Simulation summary

With harmonic transition-state theory on rev-vdW-DF2, we obtain for c-[C(CHC)CHCHCHCH]* → CHCHCHCHCCHC* on Ir(111) (remark: this method missed its lab check on barriers) a log10(k_f/s⁻¹) at 200 °C of 0.5, a log10(k_f/s⁻¹) at 300 °C of 2.7, a log10(k_f/s⁻¹) at 400 °C of 4.3 and a log10 of the reverse rate constant in s⁻¹ at 300 °C of 2.8.